{"formula": "HfTaW4", "sg": "F-43m", "xc": "GGA-PBE", "heat of formation [eV atom⁻¹]": -0.07}
{"formula": "IrPtGeSi", "sg": "Pmn21", "xc": "LDA", "remark": "doubtful: it includes the strain energy of another functional's geometry", "heat of formation [eV atom⁻¹]": -0.62}
{"formula": "ordered Ti0.8Zr0.2N", "sg": "R-3m", "xc": "PET-OMat-S (machine-learned potential)", "heat of formation [eV atom⁻¹]": -1.76}
{"formula": "Pd3RuGe2Si2", "sg": "Pm", "xc": "MACE-MPA-0 (machine-learned potential)", "heat of formation [eV atom⁻¹]": -0.49}
{"formula": "Cu2ZnSnO4", "sg": "P4mm", "xc": "LDA", "remark": "doubtful: it includes the strain energy of another functional's geometry", "heat of formation [eV atom⁻¹]": -0.96}
{"formula": "FePtPd", "sg": "P3m1", "xc": "GGA-PBEsol", "remark": "not the ground state; doubtful: it includes the strain energy of another functional's geometry", "heat of formation [eV atom⁻¹]": -0.09}
{"formula": "InBaH3", "sg": "Pm-3m", "xc": "SevenNet-0 (machine-learned potential)", "heat of formation [eV atom⁻¹]": -0.14}
{"formula": "ZnSnO3", "sg": "R3c", "xc": "GGA-PBE", "heat of formation [eV atom⁻¹]": -1.52}
{"formula": "HfTeSe", "sg": "P3m1", "xc": "r²SCAN", "remark": "doubtful: it includes the strain energy of another functional's geometry", "heat of formation [eV atom⁻¹]": -1.24}
{"formula": "B2AlP3", "sg": "P3m1", "xc": "LDA", "heat of formation [eV atom⁻¹]": -0.25}
{"formula": "Ga2AlP3", "sg": "Cm", "xc": "GGA-PBEsol", "heat of formation [eV atom⁻¹]": -0.46}
{"formula": "ordered ReS0.75Se1.25", "sg": "Cm", "xc": "r2SCAN+rVV10", "remark": "doubtful: it includes the strain energy of another functional's geometry", "heat of formation [eV atom⁻¹]": -0.34}